Ga3ZnCa2 (Fmmm) by DFT-r2SCAN -> Zn 3d electron count per atom (filled states) 10, centre of gravity of the occupied Zn 3d states with respect to the Fermi energy -7.52 eV, Ga 4s electron count per atom (filled states) 1.3, centre of gravity of the occupied Ga 4s states with respect to the Fermi energy -6.57 eV, Ga 4p electron count per atom (filled states) 2.9, centre of gravity of the occupied Ga 4p states with respect to the Fermi energy -2.39 eV
Ti2Pd9Cu (P4/mmm) by DFT-r2SCAN -> Ti 3d electron count per atom (filled states) 2.6, centre of gravity of the occupied Ti 3d states with respect to the Fermi energy -2.59 eV, Pd 4d electron count per atom (filled states) 9.3, centre of gravity of the occupied Pd 4d states with respect to the Fermi energy -2.97 eV, Cu 3d electron count per atom (filled states) 9.8, centre of gravity of the occupied Cu 3d states with respect to the Fermi energy -2.03 eV
NbTa2B4 (Immm) by DFT-r2SCAN -> Ta 5d electron count per atom (filled states) 4.0, centre of gravity of the occupied Ta 5d states with respect to the Fermi energy -3.76 eV, Nb 4d electron count per atom (filled states) 4.1, centre of gravity of the occupied Nb 4d states with respect to the Fermi energy -4.42 eV, B 2p electron count per atom (filled states) 2.5, centre of gravity of the occupied B 2p states with respect to the Fermi energy -5.58 eV
In8AgMg5 (I-4) by DFT-r2SCAN -> Ag 4d electron count per atom (filled states) 9.8, centre of gravity of the occupied Ag 4d states with respect to the Fermi energy -5.37 eV, In 5s electron count per atom (filled states) 1.4, centre of gravity of the occupied In 5s states with respect to the Fermi energy -5.34 eV, In 5p electron count per atom (filled states) 2.4, centre of gravity of the occupied In 5p states with respect to the Fermi energy -3.00 eV
CrCuNaTe3 (P21/m) by r²SCAN+rVV10 -> Te 5p electron count per atom (filled states) 4.6, centre of gravity of the occupied Te 5p states with respect to the Fermi energy -2.65 eV
Au2Pd2Fe (I4/mmm) by DFT-r2SCAN -> Fe 3d electron count per atom (filled states) 6.4, centre of gravity of the occupied Fe 3d states with respect to the Fermi energy -3.79 eV, Pd 4d electron count per atom (filled states) 9.4, centre of gravity of the occupied Pd 4d states with respect to the Fermi energy -3.03 eV, Au 5d electron count per atom (filled states) 9.8, centre of gravity of the occupied Au 5d states with respect to the Fermi energy -4.12 eV
PuLa3O8 (Cmcm) by r²SCAN+U -> La 5d electron count per atom (filled states) 1.1, centroid of the occupied La 5d PDOS (E_VBM = 0) -2.09 eV, La 4f electron count per atom (filled states) 0.2, centroid of the occupied La 4f PDOS (E_VBM = 0) -1.20 eV, Pu 6d electron count per atom (filled states) 1.6, centroid of the occupied Pu 6d PDOS (E_VBM = 0) -3.46 eV
Sn7Ga2Ba3 (P2/m) by DFT-r2SCAN -> Sn 5s electron count per atom (filled states) 1.6, centre of gravity of the occupied Sn 5s states with respect to the Fermi energy -7.07 eV, Sn 5p electron count per atom (filled states) 2.8, centre of gravity of the occupied Sn 5p states with respect to the Fermi energy -2.56 eV